Task: estimate the PET-MAD-S 1.6 (machine-learned potential) result for the point defect S$_{Se}$ in orthorhombic Se (Pbam, #55) (1 in 32).
Answer: substitution energy 0.39 eV

Q: What does PBE+D3 give for the point defect S$_{N}$ in cubic Ge$_3$N$_4$ (I$\bar{4}$3d, #220) (1 in 16)?
A: The substitution energy is 2.33 eV.

Q: What does r²SCAN give for the point defect P$_{B}$ in hexagonal LiRhB$_2$ (P$\bar{6}$m2, #187) (1 in 12)?
A: The substitution energy is 0.97 eV.

Q: What does PET-MAD-S 1.6 (machine-learned potential) give for the point defect Ga$_{In}$ in tetragonal Pt$_8$In$_2$As (P4/mmm, #123) (1 in 8)?
A: The substitution energy is 0.06 eV.

Q: What does RPBE give for S substituting for P in Al5PAs4 (R3m) (1 in 4) (remark: doubtful: it includes the strain energy of another functional's geometry)?
A: The substitution energy is 0.63 eV.

Task: estimate the PBEsol result for the point defect In$_{Tl}$ in alpha-Tl (1 in 36).
Answer: substitution energy 0.06 eV

Q: What does PBEsol give for the point defect P$_{C}$ (next to 3 Mo and 3 Ti) in trigonal TiMo$_3$Al$_2$C$_2$ (P3m1, #156) (1 in 8)?
A: The substitution energy is 1.49 eV.

Task: estimate the PBE+D3(BJ) result for the point defect Se$_{S}$ (site 5 of 6) in trigonal HfNbSnS$_6$ (P3m1, #156) (1 in 24).
Answer: substitution energy 0.37 eV